NbTaS₅ [Pm] was studied in r2SCAN, where its formation energy equals -0.75 eV/atom.
Within PBE, CuPt-ordered InP₀.₅As₀.₅ is found to have a formation energy of -0.25 eV/atom.
Within WC, Sr2Ta2Ir4Ga [C2/m] (remark: doubtful: it includes the strain energy of another functional's geometry) is found to have a formation energy of -0.41 eV/atom.
Within PBEsol, CdSnSeTe [P4mm] is found to have a formation energy of -0.35 eV/atom.
Mn2PBr [R-3m] was studied in PBEsol (remark: doubtful: it includes the strain energy of another functional's geometry), where its formation energy equals -0.24 eV/atom.
NiCo₃Si₄ [R3] was studied in WC (remark: doubtful: it includes the strain energy of another functional's geometry), where its formation energy equals -0.62 eV/atom.
Hf₂Ge₃O₁₀ [C2/m] was studied in PBEsol, where its formation energy equals -2.18 eV/atom.
Within PBEsol, PbSi5C6 [P3m1] is found to have a formation energy of 0.16 eV/atom.